First-principles data

| Compound | Symmetry | Theory | Volume [Å^3/atom] |
|---|---|---|---|
| tetragonal CsSmSn | No. 129 | DFT (r2SCAN) | 45.9 |
| ZrTi4C5 | I4/m | DFT (PBE) | 10.8 |